Computed values

Within a thermal average over PBEsol's bands (fitted to HSE06's), SrZn2O3 in Immm is found to have a hole transport effective mass m*σ from HSE06 bands of 1.127 m_e.